Crystal & Symmetry & Case & Method & V/N [A^3/atom] \\
\hline
zinc hexafluorotitanate (ZnTiF6) & Fm-3m, cubic & at a pressure of 12 GPa & AM05 & 13.3 \\
Ta2AlC MAX phase & - & - & hybrid DFT (HSE06) & 14.2 \\